Calculated properties

[DFT (r2SCAN)] NaLuRhH6 (F-43m): formation enthalpy = -0.48 eV atom⁻¹
[r2SCAN+rVV10] NaHSe (R3m): formation enthalpy = -0.70 eV atom⁻¹ [expt.: NaHSe (II, R-3m): formation enthalpy = -27.8 kcal/mol, or -0.402 eV/atom]
[r2SCAN+rVV10] KTaCl6 (potassium hexachlorotantalate(V)) (R-3): formation enthalpy = -1.84 eV atom⁻¹
[r2SCAN+rVV10] BaHg2In6 (P4/mmm): formation enthalpy = -0.23 eV atom⁻¹